First-principles data

When C on Si's site in α-quartz SiO2 (P3221) (charge -1, spin 1/2, about C1 symmetry, nucleus: O with 1 C at 1.33 Å and 1 Si at 1.60 Å, 1.33 Å from the atom with the most spin) is calculated with PBEsol on HSE06 geometries (remark: this charge is never the stable one), the isotropic ¹⁷O HFCC is -88.7 MHz, the electron–nuclear dipolar coupling constant T for ¹⁷O (A∥ = A$_{iso}$ + 2T) is -12.7 MHz, the ¹⁷O nuclear quadrupole coupling e²Qq/h is -9.75 MHz and the Voronoi atomic spin population ρ is 0.088 electrons.